Simulation summary

## Mg2ZnCdO4 (P-1)
SevenNet-0 (machine-learned potential) results
incompressibility: 147 GPa

## Cu2ScInO4 (R-3m, rhombohedral)
PBEsol results
incompressibility: 142 GPa

## Hf2Cu2PbSiAs2 (P-4m2)
r2SCAN results
incompressibility: 121 GPa

## Ti2Ni4SnGa (P4/mmm, tetragonal)
PET-OMat-S (machine-learned potential) results
incompressibility: 149 GPa

## Li2CdIn (F-43m, cubic)
PET-OMAD-S (machine-learned potential) results
incompressibility: 41 GPa

## Ru6Al5P (Immm)
PET-OMat-S (machine-learned potential) results
incompressibility: 210 GPa

## In4MnPd5 (P4/mmm, tetragonal)
PBEsol results
remark: not the ground state
incompressibility: 142 GPa

## Cd2Zn4S3Se3 (P3m1, trigonal)
PET-MAD-S 1.6+D3(BJ) (machine-learned potential) results
incompressibility: 63 GPa

## Mg4LaGa3 (P4/mmm, tetragonal)
r2SCAN results
incompressibility: 54 GPa

## Mn2Fe3Pt2Ni3 (P4/mmm, tetragonal)
PBEsol results
remark: doubtful
incompressibility: 183 GPa

## La2RhPdB2N2 (P-4m2, tetragonal)
HSE06 results
incompressibility: 164 GPa

## Ta2CoIrSi2 (P-4m2, tetragonal)
SevenNet-0 (machine-learned potential) results
incompressibility: 199 GPa